Within r²SCAN+rVV10, an N atom (bonded to 2 C and Hf, and to Ru of the surface; one of 2 alike) of intact adsorbed Hf(NEtMe)4 on Ru(0001) with a quarter monolayer of atomic oxygen adsorbed at hcp hollows in a (2×2) arrangement (at a coverage of 0.57/nm²) is found to have a shortest bond length N-C of 1.47 Å, a longest bond length N-C of 1.48 Å, a bond length N-Hf of 2.24 Å, a bond length N-Ru (to the surface) of 2.28 Å and a height above the adsorbate-free surface's top heavy atom of 1.4 Å.
Within r²SCAN+rVV10, an N atom (in a molecule with no bond to the surface; bonded to 3 C; one of 2 alike) of intact adsorbed 1,3-dimethylimidazol-2-ylidene on hydroxylated α-Al₂O₃(0001) (15.3 bridging OH/nm²) (at a coverage of 0.73/nm²) is found to have a shortest bond length N-C of 1.36 Å, a longest bond length N-C of 1.45 Å and a height above the adsorbate-free surface's top heavy atom of 3.6 Å.